First-principles data

| formula | symmetry | system | method | remark | E_f [eV] |
|---|---|---|---|---|---|
| Ca5MnSe6 | #12 | neutral manganese self-interstitial, 36-atom cell, chemical potentials of the pure elements | SevenNet-0 (machine-learned potential) | - | 1.69 |
| AuNiBi2 | P-3m1 | neutral Au-on-Ni antisite, 36-atom cell, from the pure elements | mBEEF | doubtful: it includes the strain energy of another functional's geometry | -0.18 |
| SrCo4O8 | #166 | neutral cobalt vacancy (site 2 of 2), 26-atom cell, chemical potentials of the pure elements | AM05 | doubtful: it includes the strain energy of another functional's geometry | 4.88 |
| Cd3Hg3SeTe5 | #25 | neutral mercury vacancy (site 3 of 3), 24-atom cell, chemical potentials of the pure elements | HSE06 | doubtful: it includes the strain energy of another functional's geometry | 2.51 |
| W2TiMoSi4 | Pmm2 | neutral Ti vacancy (next to 6 Si, 2 Ti and 4 W), 32-atom cell, from the pure elements | HSE06 | doubtful: it includes the strain energy of another functional's geometry | 2.21 |
| Sc5S7 | #12 | neutral sulfur vacancy (site 4 of 4), 36-atom supercell, Sc-rich conditions | r2SCAN | - | 0.38 |
| Cs2LuAgCl6 | #225 | neutral silver vacancy, 40-atom cell, chemical potentials of the pure elements | PBEsol+D3 | doubtful: it includes the strain energy of another functional's geometry | 1.17 |
| AgIn5S4Se4 | #111 | neutral indium vacancy (next to 4 S), 28-atom cell, chemical potentials of the pure elements | r2SCAN | - | 4.29 |
| CaMg6La | #187 | neutral calcium vacancy, 48-atom cell, chemical potentials of the pure elements | LDA | doubtful: it includes the strain energy of another functional's geometry | 1.65 |
| Ti3Ni3Ge2Si | #189 | neutral antisite silicon on the germanium sublattice, 27-atom cell, chemical potentials of the pure elements | r2SCAN | - | -0.42 |
| V3Au2 | #139 | neutral antisite vanadium on the gold sublattice, 25-atom supercell, Au-rich conditions | rVV10 | - | 0.84 |
| Cd2HgZnS4 | #25 | neutral cadmium vacancy, 32-atom cell, chemical potentials of the pure elements | r2SCAN+SOC | doubtful: it includes the strain energy of another functional's geometry | 4.20 |
| MgCdZnS3 | #8 | neutral sulfur vacancy (next to 2 Cd, 1 Mg and 1 Zn), 36-atom cell, chemical potentials of the pure elements | PBEsol | - | 2.93 |
| La2RhNi8Al | Cmmm | neutral Ni vacancy (next to 1 Al, 3 La, 7 Ni and 1 Rh), 36-atom cell, from the pure elements | r2SCAN+rVV10 | - | 0.95 |
| CuIn3As2Se2 | #115 | neutral antisite copper on the arsenic sublattice, 32-atom cell, chemical potentials of the pure elements | r2SCAN | - | 2.80 |
| Co2NiCu | #156 | neutral copper vacancy, 36-atom cell, chemical potentials of the pure elements | r2SCAN | - | 1.28 |
| TiPdNiAl | #216 | neutral nickel vacancy, 32-atom cell, chemical potentials of the pure elements | PBEsol | - | 1.31 |
| KBi2SbO6 | #146 | neutral bismuth vacancy (site 1 of 2), 40-atom cell, chemical potentials of the pure elements | OFR2 | doubtful: it includes the strain energy of another functional's geometry | 4.90 |
| Sr2TiPd3As4 | P-4m2 | neutral Pd-on-Ti antisite, 40-atom cell, from the pure elements | PBEsol | - | 0.55 |
| Cu4In3GaO8 | #10 | neutral indium self-interstitial, 32-atom cell, chemical potentials of the pure elements | r2SCAN+D4 | - | 3.02 |
| SrZr2Pt2 | #139 | neutral platinum vacancy, 25-atom cell, chemical potentials of the pure elements | MACE-MPA-0 (machine-learned potential) | - | 3.93 |
| Mg5Sc4 | #139 | neutral magnesium vacancy (next to 6 Mg and 6 Sc), 27-atom supercell, Sc-rich conditions | r2SCAN+rVV10 | - | 1.55 |
| Sc6ZrSe8 | #139 | neutral selenium vacancy (5-fold site), 30-atom cell, chemical potentials of the pure elements | PET-MAD-S 1.6 (machine-learned potential) | - | 4.14 |
| Mg3IrCu2 | #164 | neutral antisite copper on the magnesium sublattice (next to 5 Cu and 3 Ir), 48-atom cell, chemical potentials of the pure elements | mBEEF | doubtful: it includes the strain energy of another functional's geometry | 0.89 |